Simulation summary

formula, symmetry, experiment, method, remark, result
La3Si5, P-62c, -, r²SCAN, -, unscreened free-electron (Drude) plasma energy 2.30 eV; lowest unscreened intraband plasma energy over electric-field directions 1.13 eV; energy of the lowest plasmon mode 13.90 eV; solar absorptance αs (opaque) 47 %; daylight transmittance of a 10 nm film 23 %; hyperbolic window width 0.00 eV
C7H14ClN10O6Pr, P-1, -, r²SCAN+rVV10, 4f levels left out, ΔE_hull 208 meV/atom; mass density 2.28 g/cm3
Pb6(BAs4O16)(AsO4), P-4, -, r²SCAN, -, electron band mass 1.10 m_0
HfCoRhCu, Pmmm, -, r²SCAN, -, μ_0M_s 0.17 T; spin polarization P at the Fermi energy -82 %
BaCaZr8(PO4)12, P-1, -, r²SCAN, -, number of electrons in occupied 5p states per Ba atom 5.9; occupied Ba 5p band center relative to the valence band maximum -10.34 eV; number of electrons in occupied 4d states per Zr atom 1.7; occupied Zr 4d band center relative to the valence band maximum -3.76 eV; number of electrons in occupied 3p states per P atom 1.0; occupied P 3p band center relative to the valence band maximum -4.90 eV
Pd2ZrGe, Cmcm, -, r²SCAN, -, average Bader volume of Pd 18.8 Å3; average Bader volume of Zr 14.1 Å3; average Bader volume of Ge 15.1 Å3
Y4Ni3Rh, Pmm2, -, r²SCAN, -, reflectivity at 450 nm 55 %; reflectivity at 550 nm 57 %; reflectivity at 633 nm 60 %; reflectivity at 650 nm 61 %
SrSO4 (strontium sulfate), P2_1/c, "SrSO4 (celestite, Pnma): longitudinal speed of sound = 5.28 km/s (isotropic polycrystalline average), transverse speed of sound = 2.33 km/s", r²SCAN, -, B/G 1.98; longitudinal wave velocity 5.40 km s⁻¹; transverse sound velocity 2.96 km s⁻¹; mean sound velocity vm 3.30 km s⁻¹; Debye characteristic temperature 415 K; minimum lattice thermal conductivity κ_min 1.1 W m-1 K-1
Ta2Nb5, R-3m, -, r²SCAN, -, N(EF) including spin-orbit coupling 1.36 per eV per atom; cohesive energy with SOC 6.69 eV/atom
LaPd10Cu2, Fmmm, -, r²SCAN, -, La 5d partial density of states at the Fermi level per eV per La atom 0.22; La 4f partial density of states at the Fermi level per eV per La atom 0.016; Pd 4d partial density of states at the Fermi level per eV per Pd atom 0.96; Cu 3d partial density of states at the Fermi level per eV per Cu atom 0.35
ScPt4, Imma, -, r²SCAN, -, average Bader volume of Sc 9.3 Å3; average Bader volume of Pt 17.7 Å3
TlTaH2Cl8, P-1, -, r²SCAN+rVV10, -, average Bader volume of Tl 32.3 Å3; average Bader volume of Ta 10.7 Å3; average Bader volume of H 3.8 Å3; average Bader volume of Cl 30.8 Å3
NaBi5Ta4O18, Cm, -, r²SCAN, -, theoretical direct band gap with SOC 3.23 eV
K2YPuO6, Fm-3m, -, r²SCAN, -, energy separation to the next valence band of the same spin 0.00 eV
Mn3Nb6O11, P-3m1, -, r²SCAN+U, -, bandgap pressure coefficient αP -6.9 meV/GPa; theoretical band gap volume deformation potential 1.35 eV; theoretical change in the smallest direct energy gap per unit volumetric strain 0.55 eV; logarithmic volume derivative of the magnetic moment 0.13; bulk modulus (K) 195 GPa
Ni9Sb2As, P4/mmm, -, r²SCAN, -, Ni 3d partial density of states at the Fermi level per eV per Ni atom 0.98; Sb 5s partial density of states at the Fermi level per eV per Sb atom 0.035; Sb 5p partial density of states at the Fermi level per eV per Sb atom 0.54; As 4s partial density of states at the Fermi level per eV per As atom 0.051; As 4p partial density of states at the Fermi level per eV per As atom 0.57
C31H34Co3O6P3, P1, -, r²SCAN+rVV10, -, minimum hydrogen–carbon bond distance d_min 1.08 Å; minimum carbon–oxygen bond distance d_min 1.15 Å; smallest carbon–carbon separation d_min 1.39 Å; minimum cobalt–carbon bond distance d_min 1.74 Å; minimum carbon–phosphorus bond distance d_min 1.82 Å
BaVAs2O8, P2_1/c, -, r²SCAN+U, -, enthalpy of formation -2.1 eV/atom
BaAu4As3, P4/mmm, -, r²SCAN, -, enthalpy of formation -0.3 eV/atom
GdIrSi3, I4mm, -, r²SCAN, -, N(EF) including spin-orbit coupling 0.27 per eV per atom
CaAgAu4In2, R-3m, -, r²SCAN, -, lightness in the CIE L*a*b* color space 87; a* (CIELAB colour) 6; yellowness (b*) 5; C* 8
Ba2CoF6, P-1, -, r²SCAN+U, -, enthalpy of formation -3.6 eV/atom
La8As3Se5, R-3m, -, r²SCAN+rVV10, -, hyperbolic window width 0.00 eV; absorptive part ε2 of the interband dielectric function averaged from 800 to 2500 nm 1.3
Ta3Te2, I4/mmm, -, r²SCAN+rVV10, "metallic, and in good metals electrons carry most of the heat", B/G 2.12; longitudinal wave velocity 3.08 km s⁻¹; transverse sound velocity 1.66 km s⁻¹; mean sound velocity vm 1.85 km s⁻¹; Debye characteristic temperature 195 K; minimum lattice thermal conductivity κ_min 0.45 W m-1 K-1
C14H12ClNO3, P-1, -, r²SCAN+rVV10 shifted to the HSE06 gap, -, threshold energy for direct absorption of 1 per micrometer 3.71 eV; theoretical excess of the optical onset over the energy gap 0.02 eV; threshold energy for direct absorption of 10 per micrometer 3.71 eV; direct contribution to the absorption coefficient at 589 nm 0.00 per μm; theoretical maximum power conversion efficiency of a 0.5 μm thick solar cell from direct absorption 0.5 %
CaY2F8, Cm, -, r²SCAN, -, modulus of rigidity 39.3 GPa; modulus of elasticity 101 GPa; ν 0.29; mass density 4.35 g/cm3; bulk modulus (K) 77.4 GPa; universal anisotropy 0.99
AlOF, P21/c, -, r²SCAN, -, average Bader volume of Al 3.4 Å3; average Bader volume of O 15.3 Å3; average Bader volume of F 13.1 Å3
CaPt4Sn, F-43m, -, r²SCAN, -, volume-specific absorption cross-section σ_abs/V of a small sphere in H₂O (400–700 nm) 13 μm²/μm³; volume-specific absorption cross-section σ_abs/V of a small sphere in H₂O (700–1350 nm) 3.9 μm²/μm³
Au2GeTe, R-3m, -, r²SCAN, -, reflectivity at 450 nm 68 %; reflectivity at 550 nm 72 %; reflectivity at 633 nm 77 %; reflectivity at 650 nm 78 %
Ni2InSi, P6_3/mmc, -, r²SCAN, -, mean Bader charge on nickel atoms -0.47 e; mean Bader charge on indium atoms 0.67 e; mean Bader charge on silicon atoms 0.27 e
Ra3Cu2H8, R-3m, -, HSE06, -, theoretical Eg (direct) 3.22 eV; theoretical fundamental gap including spin–orbit effects 2.82 eV; theoretical direct band gap with SOC 3.22 eV
ZrNi5Si, P4/mmm, -, r²SCAN, -, plasma frequency ωp 2.74 eV; RMS Fermi velocity 3.58 ×10⁵ m/s; λ × ρ0 30.5 ×10⁻¹⁶ Ω m²; min. plasma freq. 2.56 eV; maximum plasma energy ħω_p 2.82 eV; ρ0λ along the best axis 29.8 ×10⁻¹⁶ Ω m²